First-principles data

We ran r2SCAN meta-GGA on Hf3ZrO8 in P1 (P1 order with 41% unlike pairs) (remark: doubtful: it includes the strain energy of another functional's geometry) and found that its energy difference ΔE with respect to the P1 arrangement having 50% dissimilar-atom pairs is 0.271 meV atom⁻¹.
When Al$_2$Ga$_3$InP$_2$As$_4$ in P1 (ordered P1 structure with 36% unlike-atom pairs) is calculated with DFT (PBE) (remark: doubtful: it includes the strain energy of another functional's geometry), the energy difference ΔE with respect to the P1 arrangement having 50% dissimilar-atom pairs is 1.431 meV atom⁻¹.